DFT results

[r2SCAN + T-matrix and Boltzmann transport] α-Al2O3 (R-3c), Si on Al's site, charge +1, no free-carrier scattering, averaged over directions (remark: this method missed its lab check on dopants that give free carriers; the defect's scattering is probably a little low): lattice thermal conductivity at 300 K (1e17 defects/cm³) = 39.5 W/(m K), lattice thermal conductivity at 300 K (1e18 defects/cm³) = 39.5 W/(m K), lattice thermal conductivity at 300 K (1e19 defects/cm³) = 39.4 W/(m K), lattice thermal conductivity at 300 K (1e20 defects/cm³) = 38.1 W/(m K), lattice thermal conductivity at 300 K (1e21 defects/cm³) = 31.6 W/(m K)
[PBEsol (partly with r2SCAN force constants) + T-matrix and Boltzmann transport] rhombohedral indium gallium zinc oxide (#160), La_In, direction-averaged, ordered cell, neutral charge state (remark: the same calculation in r2SCAN missed its lab check; the real, disordered material conducts heat much less well): lattice thermal conductivity at 300 K (1e17 defects/cm³) = 23.2 W/(m K), lattice thermal conductivity at 300 K (1e18 defects/cm³) = 23.2 W/(m K), lattice thermal conductivity at 300 K (1e19 defects/cm³) = 22.7 W/(m K), lattice thermal conductivity at 300 K (1e20 defects/cm³) = 20.4 W/(m K), lattice thermal conductivity at 300 K (1e21 defects/cm³) = 14.0 W/(m K)
[PBEsol (partly with r2SCAN force constants) + T-matrix and Boltzmann transport] diamond (carbon), Y_C, 1 × 10²⁰ cm⁻³ neutral defects, each with 1 unpaired spin (remark: the same calculation in r2SCAN missed its lab check; leaves out scattering by the defect's spin or reorientation; from a small supercell, whose images affect the defect strongly; rough, as an atom is too loosely held to be harmonic; rough, as its distortion may be an artifact of one k-point): lattice thermal conductivity at 300 K (free paths limited by boundaries to 20 nm) = 59.4 W/(m K), lattice thermal conductivity at 300 K (free paths limited by boundaries to 100 nm) = 145 W/(m K), lattice thermal conductivity at 300 K (free paths limited by boundaries to 1000 nm) = 243 W/(m K)
[PBEsol (partly with r2SCAN force constants) + T-matrix and Boltzmann transport] 3C-silicon carbide (#216), Sr_C, net charge +4 per defect, number density 1 x 10^20/cm^3, scattering by free charge carriers excluded (remark: the same calculation in r2SCAN missed its lab check on dopants that give free carriers; from a small supercell, whose images affect the defect strongly; rough, as an atom is too loosely held to be harmonic): lattice thermal conductivity at 300 K (with only the defect's mass change) = 202 W/(m K)